| Crystal | Symmetry | System | Method | Density [g/cm³] | Mean distance to the nearest neighbour [Å] | Lattice constant a [Å] | Lattice constant b [Å] | Lattice constant c [Å] | Β of the conventional cell [°] |
|---|---|---|---|---|---|---|---|---|---|
| Au2Ag2Pt | #13 | 2 + 2 superlattice | PBEsol | 16.39 | 2.822 | 11.84 | 5.675 | 4.908 | 98.53 |